Calculated properties

Compound & Symmetry & Case & Functional & Remark & Result \\
\hline
GaTi8C4 & I4/m & neutral oxygen interstitial, 26 atoms per supercell & r²SCAN & - & density of states N(E) averaged over approximately EF ± 0.4 eV 0.498 states/eV per atom \\
TaScCaBaO6 & F-43m & - & PBEsol & - & formation energy -3.23 eV/atom \\
Co3FeSc2 & - & (10-10) film, thickness ≈ 8 Å, indices referred to the ordered cell & PBEsol & - & work function Φ 3.45 eV \\
Hg3CdSe3Te & R3m & arsenic at the tellurium position, 1/4 substitution & PBEsol & doubtful & net spin magnetization integrated over the cell 0.211 Bohr magnetons; highest spin moment of any atom 0.025 Bohr magnetons \\
GaInCu6 & P-6m2 & - & HSE06 & - & density of states N(E) averaged over approximately EF ± 0.4 eV 0.249 states/eV per atom \\
Al2O3 & Pbcn & tin at the aluminum position, 1/16 substitution & r²SCAN & doubtful: the cell isn't fully relaxed & net spin magnetization integrated over the cell 1 Bohr magnetons; highest spin moment of any atom 0.222 Bohr magnetons \\
Sn2Ag6Sr & P4/mmm & - & PBEsol & - & density of states N(E) averaged over approximately EF ± 0.4 eV 0.304 states/eV per atom \\
Ca8Bi5S & I-4 & - & LDA & - & density of states N(E) averaged over approximately EF ± 0.4 eV 0.424 states/eV per atom \\
HgAg2GeTe4 & I-42m & (100) facet, 15.8 Å thick film & HSE06 & - & ionization potential 5.87 eV \\
Al4Ga3P6As & R3m & neutral aluminum vacancy (site 4 of 4), 42-site supercell, all Δμ = 0 relative to the elemental phases & HSE06 & doubtful: it includes the strain energy of another functional's geometry & ΔEf 5.69 eV \\
WO3 & P-421m & Fe substituting for W, 1 in 8 & DD-r²SCANH & - & calculated E_LUMO − E_HOMO 1.536 eV; net spin magnetization integrated over the cell 4 Bohr magnetons; highest spin moment of any atom 1.792 Bohr magnetons \\
Mn3N2 & R-3c & - & r²SCAN & - & net spin moment 1.78 Bohr magnetons per atom \\
Al3GaInP5 & P1 & cadmium at the aluminum position (site 2 of 3), 1/12 substitution & r²SCAN & - & cell length a 3.921 angstrom; unit cell dimension b 5.606 angstrom; cell length c 10.39 angstrom; mean dopant–neighbour distance over the 4 closest atoms 2.533 angstrom; relative variation of the volume per atom 0.828 % \\
VZr2C & P6_3/mmc & (11-20) facet, 4.8 Å thick film & r²SCAN & doubtful & mean nearest-neighbour distance 2.213 angstrom; film thickness t from the outermost nuclear positions 3.216 angstrom; shortest interatomic distance d_min 2.066 angstrom \\
AlB2-type UB2 & - & neutral boron vacancy, 36 atoms per supercell & r²SCAN & - & average nearest-neighbor outward relaxation at the defect site 0.164 angstrom; displacement d_max of the most displaced host atom 0.164 angstrom \\
RuNb4 & P-1 & neutral niobium vacancy (next to 12 Nb and 2 Ru), 35 atoms per supercell & r²SCAN & - & density of states N(E) averaged over approximately EF ± 0.4 eV 0.813 states/eV per atom \\